Simulation summary

LC-ωPBE-D3(BJ)/SMD//B3LYP-D4 gives Hf silicate Hf-O scission by HF2⁻ (HfF3-OSi(OH)3 cluster, aqueous phase) (3 extra explicit H2O, [etchant] = 1 M, incoming ligand coordinates to the metal first) (remark: this method missed its lab check; the metal has fewer neighbors than in many solids, so may react far more easily than its film; the metal may hold too few waters; ωB97M-V's barriers on metals are below measured ones; forms with a further bridge, which can be much lower, were left out) a Gibbs energy barrier at 25 °C (largest rise from the reactants or any minimum reached first) of 44.8 kJ/mol and a log10 of the Eyring rate per bond in s⁻¹ (25 °C, 1 mol/L of etchant) of 4.9.
DLPNO-CCSD(T)/CBS//B3LYP-D4 plus ωB97M-V/SMD solvation predicts that aqueous Si-Ge scission with HF as the etching species (SiH2(OH)-GeH3 cluster for SiGe) (3 added explicit waters, c(etchant) = 1 mol/L, along the associative path) (remark: this method missed its lab check; ωB97M-V's barriers for Ge and SiGe are far above those from measured etch rates) has a Gibbs energy barrier at 25 °C (largest rise from the reactants or any minimum reached first) of 69.8 kJ/mol and a log10 of the Eyring rate per bond in s⁻¹ (25 °C, 1 mol/L of etchant) of 0.6.
r²SCAN-D4/SMD//B3LYP-D4 gives the aqueous cleavage of the Si-Si bond of Si(SiH3)F2-SiH3 (a cluster model of silicon) by water (helped by NH3) (3 further explicit waters, etchant at 1 mol/L, an alternative to the lowest path found, associative path) (remark: this method missed its lab check) a Gibbs energy barrier at 25 °C (largest rise from the reactants or any minimum reached first) of 50.1 kJ/mol.
LC-ωPBE-D3(BJ)/SMD//B3LYP-D4 gives the rupture of the Si–N linkage of Si(NH2)3–NHSiH3 (a molecular model of silicon nitride) by H3PO4 and H3O⁺ acting together in water (microsolvated by 3 additional H2O, c(preassociated etchant) = 1 mol/L, associative path) (remark: this method missed its lab check; probably overstates the barrier, as another protonated group would leave first; ωB97M-V's Si-N barriers are far below those from measured etch rates) a Gibbs energy barrier at 25 °C (largest rise from the reactants or any minimum reached first) of 51.0 kJ/mol and a log10 of the Eyring rate per bond in s⁻¹ (25 °C, 1 mol/L of preassociated etchant) of 3.9.
PBE0-D3(BJ)/SMD//B3LYP-D4 gives the aqueous cleavage of the Si-O bond of Si(CH3)3-OSi(OH)3 (a cluster model of a silylated oxide or low-k film) by water (helped by NH3) (with 3 extra water molecules treated explicitly, 1 mol L⁻¹ etchant, direct pathway involving no adduct) (remark: this method missed its lab check) a Gibbs energy barrier at 25 °C (largest rise from the reactants or any minimum reached first) of 92.2 kJ/mol and a log10 of the Eyring rate per bond in s⁻¹ (25 °C, 1 mol/L of etchant) of -3.4.
ωB97M-V/SMD//B3LYP-D4 gives the reaction of the MoO3 model cluster MoO2(OH)-OMoO2OH with two molecules of HF in water that breaks the Mo–O bond (etchant conc. 1 M, its parts pre-associated, 3 added explicit waters, alternate to the lowest path located, metal takes up the entering group first) (remark: this method missed its lab check; the metal has fewer neighbors than in many solids, so may react far more easily than its film; the metal may hold too few waters; ωB97M-V's barriers on metals are below measured ones; forms with a further bridge, which can be much lower, were left out) a Gibbs energy barrier at 25 °C (largest rise from the reactants or any minimum reached first) of 39.3 kJ/mol.
LC-ωPBE-D3(BJ)/SMD//B3LYP-D4 predicts that the breaking of the Si–O bond by aqueous H3PO4 in a Si(NHSiH3)2(OH)-OSiH3 cluster representing silicon oxynitride (explicit solvation by 3 further H2O, 1 mol dm⁻³ etchant, associative mechanism as an alternative to the lowest route found) (remark: this method missed its lab check) has a Gibbs energy barrier at 25 °C (largest rise from the reactants or any minimum reached first) of 69.8 kJ/mol.
ωB97M-V/SMD//B3LYP-D4 gives the oxidation of GeH(SiH3)F–SiH3 (SiGe model cluster) at the Ge–Si bond by CH3COOOH(aq) (with 3 extra water molecules treated explicitly, 1 mol L⁻¹ etchant, oxidation via a multistep mechanism) (remark: this method missed its lab check; ωB97M-V's barriers for Ge and SiGe are far above those from measured etch rates) a Gibbs energy barrier at 25 °C (largest rise from the reactants or any minimum reached first) of 88.7 kJ/mol, a log10 of the Eyring rate per bond in s⁻¹ (25 °C, 1 mol/L of etchant) of -2.7 and a log10 of the second-order Eyring rate constant per bond in L mol⁻¹ s⁻¹ (25 °C, dilute limit) of -2.7.
ωB97M-V/C-PCM//B3LYP-D4 gives the hydrolysis of the Si–O bond of Si(CH3)2(OH)-OSi(OH)3 (a low-k organosilicate cluster model) in aqueous solution (associative route in pure H₂O, 3 explicit waters in addition to the reactants) (remark: this method missed its lab check) a Gibbs energy barrier at 25 °C (largest rise from the reactants or any minimum reached first) of 139.5 kJ/mol and a log10 of the Eyring rate per bond in s⁻¹ (25 °C, in pure water) of -11.6.
LC-ωPBE-D3(BJ)/SMD//B3LYP-D4 gives the wet-etch reaction in which liquid water breaks the Si-Si bond of silicon modeled as a Si(OH)F2-SiH3 cluster (microsolvated by 3 additional waters, in pure water, associative channel, not the lowest located) (remark: this method missed its lab check) a Gibbs energy barrier at 25 °C (largest rise from the reactants or any minimum reached first) of 108.4 kJ/mol.
PBE0-D3(BJ)/SMD//B3LYP-D4 predicts that the aqueous cleavage of the Si-O bond of Si(OH)3-OSiH3 (a cluster model of SiO2) by acid hydrolysis with H3O⁺ (1 further explicit water, etchant at 1 mol/L, associative path) (remark: this method missed its lab check; with so few waters the separated reactants lie too high, so the etchant seems too reactive) has a Gibbs energy barrier at 25 °C (largest rise from the reactants or any minimum reached first) of 80.1 kJ/mol and a log10 of the Eyring rate per bond in s⁻¹ (25 °C, 1 mol/L of etchant) of -1.2.
PBE0-D3(BJ)/SMD//B3LYP-D4 predicts that the aqueous cleavage of the Si-Cl bond of Si(SiH3)3-Cl (a cluster model of silicon after a halogen's etch) by HO2⁻ (keeping its O-O bond) (3 added explicit waters, c(etchant) = 1 mol/L, along the associative path) (remark: this method missed its lab check; rough, as its top isn't a saddle) has a Gibbs energy barrier at 25 °C (largest rise from the reactants or any minimum reached first) of 40.4 kJ/mol and a log10 of the Eyring rate per bond in s⁻¹ (25 °C, 1 mol/L of etchant) of 5.7.
LC-ωPBE-D3(BJ)/SMD//B3LYP-D4 gives the aqueous cleavage of the Si-H bond of Si(SiH3)(SnH3)(OH)-H (a cluster model of SiGeSn) by water (3 further explicit waters, in pure water, an alternative to the lowest path found, associative path) (remark: this method missed its lab check; a structure keeps a stray imaginary mode) a Gibbs energy barrier at 25 °C (largest rise from the reactants or any minimum reached first) of 113.2 kJ/mol.
PBE0-D3(BJ)/SMD//B3LYP-D4 gives the aqueous cleavage of the Si-N bond of Si(SiH3)2(NH2)-NHSiH3 (a cluster model of silicon-rich nitride) by acid hydrolysis with H3O⁺ (3 added explicit waters, c(etchant) = 1 mol/L, along the associative path) (remark: this method missed its lab check; ωB97M-V's Si-N barriers are far below those from measured etch rates) a Gibbs energy barrier at 25 °C (largest rise from the reactants or any minimum reached first) of 28.2 kJ/mol and a log10 of the Eyring rate per bond in s⁻¹ (25 °C, 1 mol/L of etchant) of 7.9.
r²SCAN-D4/SMD//B3LYP-D4 gives the reaction Si(SiH3)2(OH)-SiH3 + HF2⁻ (Si-Si cleavage, aqueous, Si cluster model) (explicit solvation by 6 further H2O, 1 mol dm⁻³ etchant, associative mechanism as an alternative to the lowest route found) (remark: this method missed its lab check) a Gibbs energy barrier at 25 °C (largest rise from the reactants or any minimum reached first) of 80.8 kJ/mol.
ωB97M-V/SMD//B3LYP-D4 gives the aqueous oxidation of the Si-Si bond of SiH-Si under the dimer of a nine-atom cage cut from Si(100) and capped with H (a cluster model of silicon) by H2O2 (etchant conc. 1 M, 3 added explicit waters, alternate to the lowest path located, single-step oxidation mechanism) (remark: this method missed its lab check) a Gibbs energy barrier at 25 °C (largest rise from the reactants or any minimum reached first) of 133.7 kJ/mol.